Computed values

According to r2SCAN+rVV10, triclinic NbCs₂BrCl₆ [#2] has a [111̄] hole mass of 1.4 m_0 and an effective hole mass along a direction 27° from the a axis of 11 m_0.
According to r2SCAN, La8Sn5Sb [I-4] has a Sn 5p orbital occupancy per atom of 3.0, an occupied Sn 5p band centre relative to EF of -1.60 eV, a Sb 5s orbital occupancy per atom of 1.5, an occupied Sb 5s band centre relative to EF of -9.37 eV, a Sb 5p orbital occupancy per atom of 3.7 and an occupied Sb 5p band centre relative to EF of -2.63 eV.
At the r2SCAN level, Sc3CBi [Cmcm] shows a ΔEf of -0.75 eV/atom.
According to r2SCAN+rVV10, monoclinic thallium barium iodide TlBa₅I₅ [#12] has a computed E_gap of 0.00 eV.
At the r2SCAN level, hexagonal Sm-Pd-Pb compound SmPdPb [#189] shows a density of states at the Fermi energy of 0.39 per eV per atom.
At the r2SCAN level, triclinic Li₃AlMo₂O₁₄As₂ [#2] shows a B0 of 86 GPa.
According to r2SCAN, rhombohedral yttrium rhodium boride YRh₁₂B₆ [#166] has an absorption cross section per unit volume of a small sphere in water from 400 to 700 nm of 14 μm²/μm³ and an absorption cross section per unit volume of a small sphere in water from 700 to 1350 nm of 4.1 μm²/μm³.
At the r2SCAN level, trigonal sodium lanthanum phosphide Na₃LaP₂ [#164] shows an average volume per atom of 22.5 A^3/atom.
According to r2SCAN+rVV10, monoclinic PdLa₄Se₂S [#10] has a La 5d orbital occupancy per atom of 2.1, an occupied La 5d band centre relative to EF of -2.75 eV, a La 4f orbital occupancy per atom of 0.2, an occupied La 4f band centre relative to EF of -2.65 eV, a Pd 4d orbital occupancy per atom of 9.2 and an occupied Pd 4d band centre relative to EF of -3.52 eV.
According to r2SCAN+rVV10, Cu2U3O8(CO3)2(OH)2·4H2O [P-1] has a hole effective mass along a direction 2° from [11̄1̄] of 4.9 m_0 and a hole effective mass along a direction 28° from [111] of 12 m_0.
At the r2SCAN level, orthorhombic mercury beryllium sulfide HgBeS₂ [#31] shows an energy above the convex hull of 84 meV/atom, an E_coh per atom of 3.19 eV/atom, a crystallographic density Dx of 5.90 g cm⁻³ and an E_form (SOC) of -0.656 eV/atom.
At the r2SCAN+rVV10 level, triclinic VK₂Se₂S [#2] shows a DOS effective mass md* of the conduction band of 3.0 m_0, a Nc at 300 K of 1.3e+20 per cm³, an energy offset of the second conduction band from the first of 0.37 eV, a hole effective mass mp* of 6.9 m_0, a valence band DOS mass of 8.6 m_0 and an effective density of states at the valence band edge at 300 K of 6.3e+20 per cm³.